When the polar dissociation of gaseous ZnCl(OAc) under electron impact (negative ion: ZnCl⁻, positive ion: rearranged OAc⁺) is calculated with r2SCAN-D4//ωB97X-D3(BJ) (remark: not checked against measurements), the thermodynamic threshold energy at 0 K is 9.98 eV.
When the gas-phase ion-pair formation e⁻ + SiCl3(StBu) → SiCl2(StBu)⁺ + Cl⁻ + e⁻ is calculated with r2SCAN-D4//ωB97X-D3(BJ) (remark: not checked against measurements), the thermodynamic threshold energy at 0 K is 7.80 eV.